Q: What does HSE06 give for Be on Al's site in Al7BN8 in Cm (an ordered alloy, on the 4b site with 4 N neighbours at a mean 1.90 Å)?
A: The distance from the Be atom to its nearest neighbour, N (charge +2) is 1.63 Å, the displacement of the Be atom from the lattice site (charge +2) is 0.23 Å, the distance from the Be atom to its nearest neighbour, N (charge +1) is 1.68 Å, the displacement of the Be atom from the lattice site (charge +1) is 0.12 Å, the distance from the Be atom to its nearest neighbour, N (charge -1) is 1.74 Å and the displacement of the Be atom from the lattice site (charge -1) is 0.08 Å.

Q: What does DD-RSH-CAM give for aluminum-site beryllium in ordered Ga0.125Al0.875N in Cm, monoclinic (chemically ordered alloy, 4b site, 4 N neighbors, mean bond length 1.89 Å)?
A: The distance from the Be atom to its nearest neighbour, N (charge +1) is 1.57 Å and the displacement of the Be atom from the lattice site (charge +1) is 0.63 Å.